Q: What does r²SCAN+rVV10 give for a β-Si$_{3}$N$_{4}$(10-10) slab whose bare face has undergone 0.8 (2 N → 3 O) substitutions per nm² (A = 1.32 nm² per surface cell) (remark: a rebuilt layer, which a real surface needn't reach; from a provisional projection)?
A: The mean ICOHP per O-Si bond, added O with 2 Si neighbors is -8.47 eV and the mean ICOBI per O–Si bond, added O with 2 Si neighbors is 0.75.